First-principles data

| crystal | symmetry | method | result |
|---|---|---|---|
| Na$_{3}$Cr(PO$_{4}$)$_{2}$ | C2/m | r2SCAN+U shifted to the HSE06 gap | principal refractive index at 589 nm (axis inclined 20° to c) 1.66; RI (λ = 589 nm, close to the ac-plane normal) 1.68; refractive index for 589 nm light polarised at an angle of 21° to the a-axis 1.69 |
| InSiO$_{3}$ | P$\bar{3}$1m | r2SCAN shifted to the HSE06 gap | ordinary index n$_{o}$ at 589 nm (E ⊥ c) 1.84; refractive index along the c axis at 589 nm 1.99 |
| FrBiCdCl$_{6}$ | P312 | r2SCAN+rVV10 shifted to the HSE06 gap | ordinary index n$_{o}$ at 589 nm (E ⊥ c) 1.83; refractive index along the c axis at 589 nm 1.82 |
| CsTl$_{2}$Mn$_{3}$Cl$_{9}$ | R$\bar{3}$m | r2SCAN+U+rVV10 shifted to the HSE06 gap | ordinary index n$_{o}$ at 589 nm (E ⊥ c) 1.92; refractive index along the c axis at 589 nm 1.93 |
| Tl$_{2}$Pb$_{3}$Br$_{8}$ | C2/m | r2SCAN+rVV10 shifted to the HSE06 gap | index of refraction along b at a wavelength of 589 nm 2.18; principal refractive index at 589 nm (axis inclined 29° to c) 2.19; refractive index for 589 nm light polarised at an angle of 47° to the a-axis 2.24 |
| GeP | Cmc2$_{1}$ | r2SCAN+rVV10 shifted to the HSE06 gap | refractive index at 589 nm for light polarized along a 3.64; index of refraction along b at a wavelength of 589 nm 3.75; refractive index along the c axis at 589 nm 3.72 |
| Sr$_{2}$ZnBiSb | Cmc2$_{1}$ | r2SCAN+rVV10 shifted to the HSE06 gap | refractive index at 589 nm for light polarized along a 4.26; index of refraction along b at a wavelength of 589 nm 4.01; refractive index along the c axis at 589 nm 4.21 |
| Rb2TeO4 | C2/m | r2SCAN shifted to the HSE06 gap | principal refractive index at 589 nm (axis inclined 40° to c) 1.66; index of refraction along b at a wavelength of 589 nm 1.66; refractive index for 589 nm light polarised at an angle of 14° to the a-axis 1.67 |